With r²SCAN molecular dynamics, we obtain for one impact of a neutral 15 eV Ar atom on initially bare Si(100), with buckled dimers (p(2×2)), after adding 10.2 Cl per nm² (incident along the normal, on a line that passes 1.55 Å from Cl 0.7 Å below the top and 1.81 Å from Cl 1.9 Å below the top, slab at 0 K, depths below the host's highest atom, negative above it) (remark: one trajectory, not a mean) a projectile depth after 43.7 fs of 0.45 Å, a projectile depth after 55.7 fs of 0.93 Å, a projectile depth after 138.7 fs of 2.82 Å, a projectile depth after 297.7 fs of 2.03 Å, a projectile depth after 423.7 fs of 0.43 Å and a projectile depth after 555.7 fs of -1.90 Å.

Calculations on Ir at the Ge position in zinc-blende GeSi (ordered structure, neutral charge state with 1 unpaired electron) with HSE06 (partly with r²SCAN force constants) + T-matrix and Boltzmann transport (remark: the same calculation in r2SCAN missed its lab check; leaves out scattering by the defect's spin or reorientation; from a small supercell, whose images affect the defect strongly; the real, disordered material conducts heat much less well) yield a critical defect concentration for a 10% drop in κL at 300 K of 5.7e+17 per cm³ and a critical defect concentration for a 50% drop in κL at 300 K of 1.4e+19 per cm³.

Calculations on a single Mg adatom at an A step (with a square microfacet) of Os(0001) with transition-state theory on RPBE with r²SCAN+rVV10's prefactor (remark: the same calculation in r2SCAN+rVV10 missed its lab check on barriers) yield a single-path rate of adatom descent at the step via the hopping mechanism at 25 °C of 5.3e+10 s⁻¹ and a single-path rate of adatom descent at the step via the hopping mechanism at 100 °C of 1.1e+11 s⁻¹.

Calculations on Cr at the Ga position in beta-Ga2O3 (octahedral Ga site, charge state +1, 2 unpaired electrons) with r2SCAN meta-GGA yield a d(Cr–O) for the 5th–6th nearest O atoms of 2.03 Å and a bond-stretching force constant k between Cr and its 5th through 6th closest O atoms of 3.4 eV/Å².

Calculations on one impact of a neutral 25 eV Ne atom on fluorinated monoclinic HfO2(-111), with 18.3 F per nm² (incident along the normal, aimed at a point 0.1 Å from the highest Hf atom, on a line that passes 0.54 Å from F 1.8 Å above the top and 0.10 Å from Hf at the top, slab at 0 K) with r²SCAN molecular dynamics (remark: one trajectory, not a mean) yield a final kinetic energy Ek of the atoms left behind after a 205 fs simulation of 6.13 eV, a change in potential energy ΔU at the end of the trajectory, t = 205 fs of 10.70 eV and an energy dissipated by the damping representing the surrounding solid by the end of the 205 fs run of 3.97 eV.

With HSE06 ΔSCF on r²SCAN+rVV10 geometries, we obtain for a Cl atom (bonded to Zr; one of 4 alike) of intact adsorbed ZrCl4 on (10-10)-oriented AlN whose outermost Al atoms each carry one NH2 and whose outermost N atoms each carry one H (coverage 1.08 × 10¹⁴ cm⁻²) (remark: not checked against measurements) a ΔBE(Cl 2p3/2) vs. Cl bonded to Zr in ZrCl4(g) of -3.54 eV.

With HSE06 at r²SCAN's lattice, we obtain for F on N's site next to P on N's site in wurtzite GaN (P63mc) (charge +2, Cs symmetry, local vibrational mode: the 3rd highest of 4, in a phonon gap) (remark: its lab check passed, but had no case like this) a harmonic frequency calculated in the 72-atom host supercell with one k-point of 457 cm^-1.

With HSE06 ΔSCF, we obtain for a Si atom (bonded to 3 O at 1.64 to 1.65 Å and 1 Si at 2.36 Å; 1.3 Å from the defect's centre; 1.0 Å into the amorphous SiO2 from the interface) at a regular Si-Si bond with added F (charge -1; 0.3 Å into the amorphous SiO2 from the interface) in a stack of SiO2 on (001)-oriented Si (remark: atoms' shifts narrowly missed their lab check; one small model of the interface; the passivant doesn't stay bonded at the defect; the frozen core made Si's shifts 12% too large in test molecules) a Si 2p core-level shift (CLS) referenced to the same atom in the defect-free cell of -0.50 eV.

With HISS, we obtain for Al on As's site in zinc-blende AlAs (F-43m) (net spin 3 μB at charge +1 and 2 μB at charge 0) (remark: such values missed their lab check) an E(q = +1, Req of q = 0) − E(q = +1, Req of q = +1) of 0.33 eV, a Huang–Rhys factor in charge state +1, starting from the geometry of charge state 0 of 13, a ħω_eff, charge state q = +1, along the +1/0 configuration coordinate of 24 meV, an E(q = 0, Req of q = +1) − E(q = 0, Req of q = 0) of 0.36 eV, a Huang–Rhys factor in charge state 0, starting from the geometry of charge state +1 of 13 and a ħω_eff, charge state q = 0, along the +1/0 configuration coordinate of 26 meV.

With r2SCAN meta-GGA, we obtain for Ni at the coincidence interface of Ru(0001) with Si-terminated 3C-SiC(111) (one solute atom per 0.76 nm², matched at 4:3 surface cells, rotated by 30°, SiC strained by 1.4% and 1.4%) (remark: not checked against measurements; an idealized interface, with no sites tried inside the SiC; includes a transfer of charge that parted faces wouldn't have) a solute segregation energy to the free SiC fracture surface relative to a substitutional site in bulk Ru (negative if bound) of -0.24 eV.

Calculations on bare InP(110) following iodine adsorption, 5.4 × 10¹⁴ cm⁻² I added (periodic surface cell, 1.47 nm² in area) with r²SCAN+rVV10 (remark: a rebuilt layer, which a real surface needn't reach) yield an average Bader charge before modification on lifted surface In bonded to 2 added I of 0.87 e, a mean Bader charge on the modified surface, lifted In bonded to 2 added I of 1.00 e, an In–P bond length before modification, averaged over the intact back bonds of raised surface In bonded to 2 added I of 2.509 Å and an avg. In–P backbond length, post-modification (intact bonds only, raised surface In with 2 added I attached) of 2.670 Å.

With HSE06 hybrid DFT, we obtain for As at the Si position adjacent to Mg at the Si position in 4H-SiC (P63mc) (lowest formation energy configuration for each q) (remark: not checked against measurements) a shift of the defect formation energy on -1.5% hydrostatic volume change, q = -1, Fermi level pinned at the valence band maximum of 207 meV, a shift of the defect formation energy on +1.5% hydrostatic volume change, q = -1, Fermi level pinned at the valence band maximum of -205 meV, a change in defect formation energy at -2% biaxial strain in the (001) plane for charge state -1, with the Fermi level at the VBM of 439 meV, a change in defect formation energy at +2% biaxial strain in the (001) plane for charge state -1, with the Fermi level at the VBM of -621 meV, a formation energy at -1% strain under [100] uniaxial stress relative to the unstrained crystal, charge state -1, energetically most favourable orientation, Fermi level at the valence band maximum of 32 meV and a formation energy at +1% strain under [100] uniaxial stress relative to the unstrained crystal, charge state -1, energetically most favourable orientation, Fermi level at the valence band maximum of -145 meV.

Calculations on an O atom (neighbours Ga at 1.93 Å (which has 5 O), Zn at 2.08 Å (5 O), In at 2.18 Å (6 O), In at 2.34 Å (6 O)) in amorphous oxide with a metal composition of In:Ga:Zn = 3:1:1 (quenched sample no. 7, free of defects, convolved with a 1 eV broadening function, energies calibrated on the observed peak of ZnO) with LAK with a full core hole on r²SCAN geometries (remark: such values missed their lab check; a learned potential made the glass) yield an O K-edge XANES onset energy at σ = 0.25 Mb of 531.76 eV, a centroid energy of the O K-edge absorption spectrum between 528 and 548 eV of 538.74 eV, an O K-edge XAS peak position (1st of 5 peaks) of 533.7 eV, an energy of the 2nd of 5 peaks in the O K-edge XANES of 537.0 eV, an O K-edge XANES peak position (peak 3 of 5) of 539.3 eV and an O K-edge XANES peak energy (peak 4 of 5) of 541.3 eV.

With LAK on r²SCAN geometries, we obtain for an O atom (neighbours Zn at 1.92 Å (which has 4 O), In at 2.06 Å (5 O), In at 2.18 Å (5 O), In at 2.59 Å (4 O); 3.6 Å from the defect) at an O vacancy (charge 0; the missing O was bonded to 2 In, 1 Ga and 1 Zn; nearest metals In at 1.7 Å, In at 1.9 Å, Zn at 2.6 Å, Ga at 3.2 Å and Ga at 3.3 Å) in amorphous oxide with a metal composition of In:Ga:Zn = 5:1:3 (remark: such values missed their lab check; a learned potential made the glass) a C_Q(¹⁷O) of 2.78 MHz and an asymmetry ηQ of the quadrupole coupling tensor of 0.33.

With r2SCAN meta-GGA, we obtain for IrSi (Pnma) (MnP-type cell with c > a > b, [010] shear loading on (001), otherwise stress-free) a length of the most stretched Ir–Si bond at 0% shear strain of 2.554 Å, a length of the most stretched Ir–Si bond at 1.4% shear strain of 2.559 Å, a length of the most stretched Ir–Si bond at 3.5% shear strain of 2.566 Å, a length of the most stretched Ir–Si bond at 7% shear strain of 2.582 Å, a length of the most stretched Ir–Si bond at 10.5% shear strain of 2.611 Å and a length of the most stretched Ir–Si bond at 12.2% shear strain of 2.646 Å.

Calculations on Rh at the In position in wurtzite InN with DD-RSH-CAM yield a r_min(Rh–N), charge state q = +2 of 1.93 Å and an off-centre displacement of the Rh atom at charge +2 of 0.02 Å.

Calculations on a Zn atom (bonded to 4 O; 3.92 Å from the defect) at an O vacancy (charge +2; the missing O was bonded to 1 In, 1 Ga and 1 Zn; nearest metals In at 2.2 Å, Ga at 2.3 Å, Zn at 2.4 Å, Zn at 3.2 Å and Zn at 3.3 Å) in amorphous In-Ga-Zn oxide (In:Ga:Zn = 1:1:2) with r2SCAN meta-GGA (remark: not checked against measurements; a learned potential made the glass; without the cell's charged background, about 0.2 eV higher per unit of positive charge; with the core hole its sign may differ) yield a Zn 1s BE shift (initial state only) vs. mean Zn BE of the defect-free film of -0.02 eV and an initial-state Zn 1s core-level shift (CLS) from the same atom's binding energy in the pristine structure of 0.02 eV.

Calculations on the reaction SiCl4* → SiCl3* + Cl* on Si-terminated Mo3Si(110) precovered with 3.7 N(CH3)2 per nm² (1.35 nm² cell) with harmonic transition-state theory on optB88-vdW//rev-vdW-DF2 (remark: the same calculation in rev-vdW-DF2 missed its lab check on clean surfaces' barriers; the search may have missed a lower arrangement of the layer; DFT didn't follow the whole path; may be too fast, as any rise to the separated fragments isn't counted) yield a log10 kf(200 °C) in s⁻¹ of -0.3, a log10 kf(300 °C) in s⁻¹ of 1.8, a log10 kf(400 °C) in s⁻¹ of 3.2 and a log10(reaction probability per collision from the gas) at 300 °C, site blocking by the layer ignored of -10.4.

Calculations on the aqueous-phase reaction of H3PO4, aided by H3O⁺, with the silicon nitride model compound Si(NHSiH3)2(OH)-NHSiH3 to break the Si–N bond (3 additional explicit water molecules, 1 M preassociated etchant, associative pathway) with ωB97M-V/SMD//B3LYP-D4 (remark: this method missed its lab check; ωB97M-V's Si-N barriers are far below those from measured etch rates) yield a gas-phase electronic contribution to ΔG‡ at 25 °C of -19.1 kJ mol⁻¹, a solvation part of ΔG_act (continuum model, T = 25 °C) of -21.9 kJ mol⁻¹, a ZPE contribution to ΔG‡ at 25 °C of 23.2 kJ mol⁻¹ and a thermal enthalpy part of the Gibbs energy barrier at 25 °C of -2.1 kJ mol⁻¹.

With BEEF-vdW on rev-vdW-DF2 geometries, we obtain for an ordered monolayer of the alcohol C4H10O (R-OH → RO* + H*, R = butyl, H* on a surface anion) on bare tetragonal SrTiO3(001), SrO-ended (1-molecule cell, 3.3 molecules/nm²) (remark: this kind of calculation missed its lab check; such changes were mostly too negative) a work function shift ΔΦ on coating (vacuum-level step, excluding band bending) of 1.24 eV.

Calculations on solid Hf2(C6H15NSi)2(NMe2)4 (C6H15NSi has SMILES CC(C)(C)[Si](C)(C)[N-2]) (molecular solid, P21/c, 2 f.u. per primitive cell) with rev-vdW-DF2 yield a wavenumber of the softest optical mode at Γ of 22 cm^-1.

With harmonic transition-state theory on r²SCAN+rVV10//rev-vdW-DF2, we obtain for the decomposition of AlI3* to AlI2* + I* over Al/Ir-terminated IrAl(110) in the presence of coadsorbed PF3 (2.9 nm⁻²) (slab area 1.02 × 10⁻¹⁴ cm² per cell) (remark: the same calculation in rev-vdW-DF2 missed its lab check on clean surfaces' barriers; an adsorbed state may be short-lived; the saddle has no imaginary mode on a rigid slab; the layer rearranges into a higher form than its reference, and a lower one may exist; may be too fast, as any rise to the separated fragments isn't counted) a log10 kf(200 °C) in s⁻¹ of 12.5, a log10 kf(300 °C) in s⁻¹ of 12.6 and a log10 kf(400 °C) in s⁻¹ of 12.6.

Calculations on NiCp(NO) adsorbed on Ni/Si-terminated NiSi(111) precovered with 7.8 Ni per nm² (slab area 1.16 × 10⁻¹⁴ cm² per cell) with RPBE//rev-vdW-DF2 (remark: the same calculation in rev-vdW-DF2 missed its lab check on clean surfaces; it binds differently on the clean surface) yield an adsorption energy difference from the bare surface (positive if weaker) of -0.18 eV.

Calculations on Y on Zr's site next to interstitial H in HfZrO4 (Pc) (polar orthorhombic phase, Hf and Zr in alternate (001) planes, charge +1, spin 1/2, about C1 symmetry, nucleus: Zr with 7 O at 2.07 to 2.20 Å and 1 H at 2.43 Å, 3.2 Å from the atom with the most spin) with r²SCAN on HSE06 geometries (remark: a lower, rearranged state exists; the isotropic part is numerically unsure by about 3 MHz; the isotropic part lacks core polarization; in a test radical the isotropic part was over 25% off the all-electron value) yield a ⁹¹Zr Fermi contact term A_iso of 2.48 MHz.